DFT results

HSE06 (partly with r²SCAN force constants) + T-matrix and Boltzmann transport predicts that the N_O defect in B4 ZnO (q = +1, S = 2/2, without phonon–carrier scattering, orientational average) (remark: the same calculation in r2SCAN missed its lab check on dopants that give free carriers; the defect's scattering is probably a little low; leaves out scattering by the defect's spin or reorientation; from a small supercell, whose images affect the defect strongly) has a defect concentration giving ΔκL/κL,0 = −10% at 300 K of 5.2e+18 cm⁻³ and a defect concentration giving ΔκL/κL,0 = −50% at 300 K of 7.9e+19 cm⁻³.
HSE06 (partly with r²SCAN force constants) + T-matrix and Boltzmann transport gives the Zn_Zr defect in monoclinic ZrO2 in P21/c (q = -2, w/o free-carrier scattering, directional avg.) (remark: the same calculation in r2SCAN missed its lab check on dopants that give free carriers; the defect's scattering is probably a little low; the host's anharmonic force constants fit less well than usual) a defect concentration giving ΔκL/κL,0 = −10% at 300 K of 4e+19 cm⁻³ and a defect concentration giving ΔκL/κL,0 = −50% at 300 K of 7.1e+20 cm⁻³.
HSE06 (partly with r²SCAN force constants) + T-matrix and Boltzmann transport gives C-site Mn in 4H-CSi in P6_3mc, no. 186 (4H polytype, quasi-cubic (k) C site, charge +1, 2 unpaired electrons, Mn relaxed off the site, like an interstitial beside a vacancy, no free-carrier scattering, averaged over directions) (remark: the same calculation in r2SCAN missed its lab check on dopants that give free carriers; the defect's scattering is probably a little low; leaves out scattering by the defect's spin or reorientation; from a small supercell, whose images affect the defect strongly) a defect concentration giving ΔκL/κL,0 = −10% at 300 K of 1.5e+18 cm⁻³ and a defect concentration giving ΔκL/κL,0 = −50% at 300 K of 3.3e+19 cm⁻³.
PBEsol (partly with r²SCAN force constants) + T-matrix and Boltzmann transport predicts that the Au_i defect in zinc-blende InP (+1 charge state, excluding phonon scattering by free carriers) (remark: the same calculation in r2SCAN missed its lab check on dopants that give free carriers; the defect's scattering is probably a little low; rough, as an atom is too loosely held to be harmonic) has a defect concentration giving ΔκL/κL,0 = −10% at 300 K of 8.6e+17 cm⁻³ and a defect concentration giving ΔκL/κL,0 = −50% at 300 K of 1.6e+19 cm⁻³.
PBEsol (partly with r²SCAN force constants) + T-matrix and Boltzmann transport predicts that Au on In's site in bixbyite In2O3 in Ia-3 (S6-symmetric In site, neutral) (remark: the same calculation in r2SCAN missed its lab check) has a defect concentration giving ΔκL/κL,0 = −10% at 300 K of 7.9e+19 cm⁻³.
PBEsol (partly with r²SCAN force constants) + T-matrix and Boltzmann transport gives vanadium incorporated on the Al sublattice in alpha-Al2O3 in R-3c (neutral charge state, spin moment 2 μB, orientationally averaged) (remark: the same calculation in r2SCAN missed its lab check; leaves out scattering by the defect's spin or reorientation; sensitive to a small gap between the defect's levels) a defect concentration giving ΔκL/κL,0 = −10% at 300 K of 1.1e+20 cm⁻³.
r²SCAN + T-matrix and Boltzmann transport predicts that the Bi_Mg defect in MgO in Fm-3m (+3 charge state, excluding phonon scattering by free carriers) (remark: this method missed its lab check on dopants that give free carriers; the defect's scattering is probably a little low) has a defect concentration giving ΔκL/κL,0 = −10% at 300 K of 1.2e+19 cm⁻³ and a defect concentration giving ΔκL/κL,0 = −50% at 300 K of 1.6e+20 cm⁻³.
r²SCAN + T-matrix and Boltzmann transport gives the Mo_In defect in wurtzite InN (q = +3, w/o free-carrier scattering, directional avg.) (remark: this method missed its lab check on dopants that give free carriers; the defect's scattering is probably a little low; the change in the bonds probably reaches beyond the atoms calculated) a defect concentration giving ΔκL/κL,0 = −10% at 300 K of 4.4e+18 cm⁻³ and a defect concentration giving ΔκL/κL,0 = −50% at 300 K of 7.3e+19 cm⁻³.